Sr4Pt4InGaSn6 [#1] by GGA-PBEsol → average nearest-neighbor distance around Ga (CN = 3) 2.640 angstrom